Relaxed structures from a DFT study of the ligand transfer F* + NbCl5 → Cl* + NbFCl4, which hands Cl to a top Al atom (originally bonded to 2 O and 2 F) on amorphous Al2O3 with 7.2 F per nm²

They can include metastable forms and reference structures, such as a clean host or a free molecule. Learned potentials proposed many of the starting structures, and made any amorphous part.

A slab (Al36Cl5F8H6NbO53), relaxed in r2SCAN+rVV10 with the first 52 atoms held:
109
Lattice="10.3634 0 0 -0.0736 10.699 0 0 0 27.5" pbc="T T F"
H 0.559 4.656 6
H 9.607 0.713 6.199
H 5.632 10.403 6.731
O 0.467 5.129 6.829
O 9.748 10.666 6.761
H 9.216 6.821 7.071
O 5.081 10.394 7.52
H 5.85 3.325 7.611
H 1.074 0.032 7.696
O 8.667 6.339 7.703
O 9.895 2.857 7.856
O 7.309 9.059 7.923
O 7.394 1.112 8.008
O 5.21 2.731 8.013
O 2.407 3.369 8.13
Al 9.449 4.684 8.081
Al 1.776 5.05 8.104
O 2.843 6.349 8.106
Al 8.641 10.293 8.097
O 1.708 0.529 8.281
Al 1.059 2.227 8.485
Al 5.694 1.061 8.626
O 7.882 4.029 8.639
O 9.609 8.793 8.656
Al 8.473 2.212 8.85
Al 5.698 9.097 8.78
Al 8.071 7.672 8.858
O 3.776 9.044 9.201
Al 3.864 3.176 9.336
O 0.419 4.942 9.326
O 9.387 0.712 9.424
Al 3.141 7.388 9.432
O 4.031 1.361 9.509
O 6.329 7.542 9.528
Al 2.936 10.63 9.5
O 5.972 10.427 9.972
Al 6.879 4.149 10.114
O 0.801 2.328 10.245
O 5.134 4.168 10.174
Al 10.305 8.272 10.16
O 1.593 7.613 10.329
O 9.011 7.104 10.36
O 7.605 2.534 10.503
O 2.728 4.054 10.619
Al 0.226 0.58 10.739
O 4.096 6.629 10.674
Al 0.954 4.024 10.781
O 1.936 10.629 10.955
O 7.274 5.504 11.122
Al 5.875 6.843 11.183
O 9.971 9.604 11.252
Al 4.009 4.947 11.604
Al 8.878 5.882 11.702
Al 5.92 10.157 11.657
O 10.053 4.511 11.9
Al 1.969 7.369 12.049
Al 8.113 1.866 12.076
O 6.334 8.462 12.169
O 9.808 1.249 12.272
O 2.365 5.779 12.449
O 6.984 0.594 12.563
O 5.296 5.865 12.568
O 4.45 10.605 12.583
Al 2.617 10.458 12.678
O 0.285 7.581 12.795
O 2.865 8.547 13.013
Al 10.031 9.263 12.951
O 3.729 3.933 13.142
O 2.361 1.527 13.248
O 8.053 3.222 13.184
O 8.786 5.921 13.532
O 0.99 10.213 13.537
Al 0.625 1.245 13.693
Al 9.624 4.152 13.744
Al 6.94 8.57 13.867
Al 5.504 0.539 13.987
Al 2.513 4.937 14.039
O 8.612 9.223 13.976
O 5.503 2.288 14.102
Al 3.669 2.449 14.088
Al 5.301 5.882 14.281
Al -0.038 6.679 14.327
O 0.77 5.145 14.403
O 0.056 2.681 14.48
Al 6.988 3.115 14.616
O 6.581 7.1 14.705
Al 2.983 7.9 14.676
O 3.614 6.246 14.786
O 6.405 10.017 14.783
F 3.976 0.786 14.983
O 6.286 4.68 15.076
F 1.301 7.657 15.165
F 9.887 0.418 15.271
F 2.803 3.484 15.271
Al 8.089 10.593 15.261
Al 7.751 5.796 15.391
O 7.815 1.686 15.481
O 8.671 4.193 15.462
F 9.236 6.916 15.678
F 3.778 8.946 15.651
Al 9.351 2.58 15.911
F 8.207 9.63 16.722
F 9.931 2.339 17.428
Cl 7.271 6.297 17.614
Cl 5.652 9.111 18.01
Cl 9.988 8.039 18.417
Nb 7.804 8.699 18.654
Cl 8.315 0.054 19.493
Cl 7.382 7.724 20.64

A slab (Al36Cl5F8H6NbO53), relaxed in r2SCAN+rVV10 with the first 52 atoms held:
109
Lattice="10.3634 0 0 -0.0736 10.699 0 0 0 27.5" pbc="T T F"
H 0.559 4.656 6
H 9.607 0.713 6.199
H 5.632 10.403 6.731
O 0.467 5.129 6.829
O 9.748 10.666 6.761
H 9.216 6.821 7.071
O 5.081 10.394 7.52
H 5.85 3.325 7.611
H 1.074 0.032 7.696
O 8.667 6.339 7.703
O 9.895 2.857 7.856
O 7.309 9.059 7.923
O 7.394 1.112 8.008
O 5.21 2.731 8.013
O 2.407 3.369 8.13
Al 9.449 4.684 8.081
Al 1.776 5.05 8.104
O 2.843 6.349 8.106
Al 8.641 10.293 8.097
O 1.708 0.529 8.281
Al 1.059 2.227 8.485
Al 5.694 1.061 8.626
O 7.882 4.029 8.639
O 9.609 8.793 8.656
Al 8.473 2.212 8.85
Al 5.698 9.097 8.78
Al 8.071 7.672 8.858
O 3.776 9.044 9.201
Al 3.864 3.176 9.336
O 0.419 4.942 9.326
O 9.387 0.712 9.424
Al 3.141 7.388 9.432
O 4.031 1.361 9.509
O 6.329 7.542 9.528
Al 2.936 10.63 9.5
O 5.972 10.427 9.972
Al 6.879 4.149 10.114
O 0.801 2.328 10.245
O 5.134 4.168 10.174
Al 10.305 8.272 10.16
O 1.593 7.613 10.329
O 9.011 7.104 10.36
O 7.605 2.534 10.503
O 2.728 4.054 10.619
Al 0.226 0.58 10.739
O 4.096 6.629 10.674
Al 0.954 4.024 10.781
O 1.936 10.629 10.955
O 7.274 5.504 11.122
Al 5.875 6.843 11.183
O 9.971 9.604 11.252
Al 4.009 4.947 11.604
Al 5.905 10.117 11.647
Al 8.891 5.887 11.676
O 10.031 4.487 11.904
Al 1.986 7.335 12.04
Al 8.092 1.852 12.076
O 9.807 1.311 12.215
O 6.339 8.452 12.199
O 2.362 5.732 12.417
O 6.947 0.583 12.539
O 5.284 5.871 12.577
O 4.43 10.581 12.567
O 0.318 7.496 12.696
Al 2.585 10.46 12.694
Al 10.037 9.181 12.943
O 2.822 8.538 13.051
O 8.027 3.153 13.245
O 3.731 3.954 13.199
O 2.308 1.534 13.265
O 8.68 5.876 13.493
O 0.949 10.211 13.554
Al 0.529 1.24 13.669
Al 9.609 4.132 13.748
Al 5.522 0.525 13.927
Al 7.022 8.524 13.9
O 8.773 8.507 13.924
Al 2.407 4.948 14.033
Al 3.635 2.441 14.106
O 5.499 2.263 14.168
Al 5.165 5.883 14.288
Al 10.104 6.826 14.309
O 0.651 5.241 14.383
F 9.295 0.267 14.599
O 0.009 2.648 14.581
Al 6.966 3.129 14.695
Al 2.837 7.92 14.729
O 3.486 6.263 14.802
O 6.464 7.098 14.752
O 6.521 10.053 14.764
F 3.97 0.716 14.933
O 6.207 4.699 15.078
Al 7.691 5.772 15.077
F 1.122 7.735 15.172
F 2.702 3.48 15.262
O 8.589 4.229 15.414
Al 7.934 0.138 15.673
O 7.74 1.898 15.833
F 9.039 6.729 15.803
F 3.611 8.91 15.783
Al 9.368 2.753 16.071
F 10.061 1.258 16.877
F 8.177 9.907 16.994
Cl 2.435 1.637 17.827
Cl 10.254 3.792 17.893
Nb 0.388 1.414 18.86
Cl 0.499 9.885 19.138
Cl 8.497 1.466 19.378
Cl 1.069 2.284 20.828

A slab (Al36Cl5F8H6NbO53), relaxed in r2SCAN+rVV10 with the first 52 atoms held:
109
Lattice="10.3634 0 0 -0.0736 10.699 0 0 0 27.5" pbc="T T F"
H 0.559 4.656 6
H 9.607 0.713 6.199
H 5.632 10.403 6.731
O 0.467 5.129 6.829
O 9.748 10.666 6.761
H 9.216 6.821 7.071
O 5.081 10.394 7.52
H 5.85 3.325 7.611
H 1.074 0.032 7.696
O 8.667 6.339 7.703
O 9.895 2.857 7.856
O 7.309 9.059 7.923
O 7.394 1.112 8.008
O 5.21 2.731 8.013
O 2.407 3.369 8.13
Al 9.449 4.684 8.081
Al 1.776 5.05 8.104
O 2.843 6.349 8.106
Al 8.641 10.293 8.097
O 1.708 0.529 8.281
Al 1.059 2.227 8.485
Al 5.694 1.061 8.626
O 7.882 4.029 8.639
O 9.609 8.793 8.656
Al 8.473 2.212 8.85
Al 5.698 9.097 8.78
Al 8.071 7.672 8.858
O 3.776 9.044 9.201
Al 3.864 3.176 9.336
O 0.419 4.942 9.326
O 9.387 0.712 9.424
Al 3.141 7.388 9.432
O 4.031 1.361 9.509
O 6.329 7.542 9.528
Al 2.936 10.63 9.5
O 5.972 10.427 9.972
Al 6.879 4.149 10.114
O 0.801 2.328 10.245
O 5.134 4.168 10.174
Al 10.305 8.272 10.16
O 1.593 7.613 10.329
O 9.011 7.104 10.36
O 7.605 2.534 10.503
O 2.728 4.054 10.619
Al 0.226 0.58 10.739
O 4.096 6.629 10.674
Al 0.954 4.024 10.781
O 1.936 10.629 10.955
O 7.274 5.504 11.122
Al 5.875 6.843 11.183
O 9.971 9.604 11.252
Al 4.009 4.947 11.604
Al 8.889 5.879 11.684
Al 5.922 10.103 11.65
O 10.041 4.486 11.912
Al 1.973 7.349 12.041
Al 8.09 1.849 12.071
O 9.807 1.295 12.225
O 6.351 8.447 12.212
O 2.354 5.758 12.421
O 6.989 0.547 12.546
O 5.283 5.877 12.577
O 4.454 10.563 12.584
O 0.313 7.514 12.724
Al 2.614 10.447 12.686
Al 10.047 9.2 12.946
O 2.787 8.569 13.049
O 2.38 1.539 13.191
O 8.025 3.184 13.191
O 3.701 3.976 13.17
O 8.704 5.898 13.502
Al 0.651 1.318 13.57
O 0.905 10.275 13.598
Al 9.604 4.108 13.778
Al 5.566 0.557 13.921
Al 7.04 8.575 13.93
O 5.483 2.311 13.953
Al 2.427 4.959 14.032
O 8.774 8.672 13.956
Al 3.67 2.465 14.062
Al 5.195 5.94 14.288
Al 10.154 6.784 14.322
O 0.67 5.2 14.387
O 10.322 2.556 14.548
Al 6.905 3.154 14.596
O 6.518 7.108 14.743
Al 2.85 7.941 14.728
O 3.506 6.291 14.794
O 6.481 10.062 14.822
F 4.026 0.817 14.956
O 6.195 4.715 15.055
Al 7.715 5.741 15.092
F 2.717 3.462 15.236
F 1.147 7.714 15.182
O 8.589 4.164 15.396
O 7.502 1.863 15.677
F 3.634 8.979 15.722
F 9.078 6.712 15.79
F 9.373 0.465 15.94
Al 9.201 2.495 15.972
Al 7.636 0.099 16.077
F 8.039 9.15 16.747
F 9.757 2.633 17.517
Cl 5.764 7.699 17.896
Cl 6.539 0.288 18.052
Nb 7.63 8.771 18.763
Cl 8.791 6.832 18.953
Cl 9.488 10.084 19.114
Cl 6.764 9.047 20.828

A slab (Al36Cl5F8H6NbO53), relaxed in r2SCAN+rVV10 with the first 52 atoms held:
109
Lattice="10.3634 0 0 -0.0736 10.699 0 0 0 27.5" pbc="T T F"
H 0.559 4.656 6
H 9.607 0.713 6.199
H 5.632 10.403 6.731
O 0.467 5.129 6.829
O 9.748 10.666 6.761
H 9.216 6.821 7.071
O 5.081 10.394 7.52
H 5.85 3.325 7.611
H 1.074 0.032 7.696
O 8.667 6.339 7.703
O 9.895 2.857 7.856
O 7.309 9.059 7.923
O 7.394 1.112 8.008
O 5.21 2.731 8.013
O 2.407 3.369 8.13
Al 9.449 4.684 8.081
Al 1.776 5.05 8.104
O 2.843 6.349 8.106
Al 8.641 10.293 8.097
O 1.708 0.529 8.281
Al 1.059 2.227 8.485
Al 5.694 1.061 8.626
O 7.882 4.029 8.639
O 9.609 8.793 8.656
Al 8.473 2.212 8.85
Al 5.698 9.097 8.78
Al 8.071 7.672 8.858
O 3.776 9.044 9.201
Al 3.864 3.176 9.336
O 0.419 4.942 9.326
O 9.387 0.712 9.424
Al 3.141 7.388 9.432
O 4.031 1.361 9.509
O 6.329 7.542 9.528
Al 2.936 10.63 9.5
O 5.972 10.427 9.972
Al 6.879 4.149 10.114
O 0.801 2.328 10.245
O 5.134 4.168 10.174
Al 10.305 8.272 10.16
O 1.593 7.613 10.329
O 9.011 7.104 10.36
O 7.605 2.534 10.503
O 2.728 4.054 10.619
Al 0.226 0.58 10.739
O 4.096 6.629 10.674
Al 0.954 4.024 10.781
O 1.936 10.629 10.955
O 7.274 5.504 11.122
Al 5.875 6.843 11.183
O 9.971 9.604 11.252
Al 4.009 4.947 11.604
Al 5.902 10.119 11.646
Al 8.891 5.886 11.677
O 10.031 4.485 11.904
Al 1.989 7.337 12.038
Al 8.092 1.853 12.077
O 9.803 1.299 12.23
O 6.335 8.455 12.198
O 2.363 5.734 12.415
O 6.944 0.588 12.535
O 5.284 5.872 12.577
O 4.429 10.587 12.568
O 0.322 7.493 12.695
Al 2.585 10.461 12.694
Al 10.041 9.177 12.939
O 2.825 8.54 13.048
O 8.031 3.155 13.246
O 3.728 3.951 13.191
O 2.305 1.532 13.271
O 8.683 5.878 13.492
O 0.947 10.208 13.555
Al 0.53 1.235 13.683
Al 9.61 4.131 13.751
Al 5.528 0.535 13.923
Al 7.024 8.533 13.898
O 8.772 8.517 13.914
Al 2.412 4.948 14.029
Al 3.637 2.442 14.103
O 5.501 2.272 14.164
Al 5.169 5.892 14.288
Al 10.112 6.821 14.308
O 0.655 5.236 14.381
O 0.008 2.644 14.594
F 9.334 0.25 14.712
Al 6.968 3.136 14.696
O 6.468 7.105 14.749
Al 2.843 7.923 14.725
O 3.489 6.264 14.799
O 6.527 10.065 14.758
F 3.975 0.727 14.936
O 6.207 4.706 15.078
Al 7.693 5.779 15.077
F 1.129 7.733 15.168
F 2.707 3.484 15.257
O 8.585 4.234 15.414
Al 7.917 0.136 15.716
O 7.739 1.902 15.832
F 9.048 6.731 15.796
F 3.627 8.913 15.771
Al 9.364 2.765 16.077
F 10.045 1.337 17.015
Cl 8.084 9.635 17.422
F 10.095 3.613 17.492
Cl 2.325 2.157 17.982
Nb 0.223 2.105 18.907
Cl 8.289 2.178 19.249
Cl 0.468 0.089 19.875
Cl 0.7 3.582 20.547
